When HfIn<sub>2</sub>Zr<sub>3</sub> in P-3m1 is calculated with HSEsol (remark: without LO-TO splitting), the highest-frequency Γ mode without LO–TO splitting is 218 cm⁻¹.
We ran HISS on AsTeZn in Pmn2<sub>1</sub> and found that its electronic DOS in a window of about ±0.2 eV centered on the Fermi energy is 0.347 states/eV per atom.
We ran r2SCAN on HfMoRhTa in P4mm (in the unit cell of TaNbMoRh) and found that its average nearest-neighbor distance is 2.743 Å and its avg. NN distance at the Hf site (14 neighbors) is 2.964 Å.
We ran rVV10 on CrPd<sub>3</sub> in Pm-3m (in the unit cell of CrRh<sub>3</sub>) and found that its calculated electronic band gap is 0.00 eV.
We ran r2SCAN on Si<sub>3</sub>Sn in P2/m (remark: without LO-TO splitting) and found that its highest-frequency Γ mode without LO–TO splitting is 475 cm⁻¹.
When zinc germanium dinitride (ZnGeN<sub>2</sub>) in P6<sub>3</sub>/mmc is calculated with PBEsol, the ΔH<sub>f</sub> is 0.66 eV per atom.
When Ir<sub>4</sub>Pt in I4/m is calculated with PBEsol, the electronic DOS in a window of about ±0.4 eV centered on the Fermi energy is 1.048 states/eV per atom.
We ran PBEsol on MoNb<sub>6</sub>Sn in Pm-3 and found that its softest optical mode frequency at q = 0 (negative if unstable) is 115.5 cm⁻¹, its e-ph coupling constant is 0.462 and its average distance an electron travels between collisions at 300 K is 3.413 nm.
When YScIn2N4 in P4mm is calculated with PBEsol, the elastic constant C<sub>33</sub> is 297.5 GPa, the elastic constant C<sub>44</sub> is 119.4 GPa, the Poisson's ratio (Voigt–Reuss–Hill average) is 0.247, the isotropic aggregate V<sub>P</sub> is 6.868 km/s, the v<sub>t</sub> (polycrystal) is 3.981 km/s and the Debye characteristic temperature from elastic data is 563.8 K.
When C<sub>5</sub>Mo<sub>2</sub>Si<sub>2</sub>Ta in P3m1 is calculated with vdW-DF-cx, the electronic DOS in a window of about ±0.2 eV centered on the Fermi energy is 0.444 states/eV per atom.
When AgO<sub>2</sub>Sc in R-3m is calculated with PBEsol, the electronic DOS in a window of about ±0.2 eV centered on the Fermi energy is 0.899 states/eV per atom and the ⟨v<sub>F</sub>⟩ is 1.842 10⁵ m/s.
We ran HSE06+BSE on actinium(III) oxide (Ac<sub>2</sub>O<sub>3</sub>) in P-3m1 (at 4 GPa) and found that its refractive index n at 589 nm with electron-hole interaction is 2.206.
We ran HSE06 on GeHgS in P3m1 and found that its calculated electronic band gap is 1.03 eV.
We ran GW (G₀W₀@PBE) on AlB2PAs2 in Imm2 (-2% uniaxial strain along [010]) and found that its calculated E<sub>g</sub>^dir is 1.927 eV.
We ran LDA on CaO<sub>2</sub>Sr in P4/mmm (in the unit cell of CaCdO<sub>2</sub>) and found that its softest optical mode frequency at q = 0 (negative if unstable) is 131.9 cm⁻¹.
When AuSeSrTe<sub>2</sub>Y in Cmcm is calculated with r2SCANh, the calculated electronic band gap is 1.57 eV.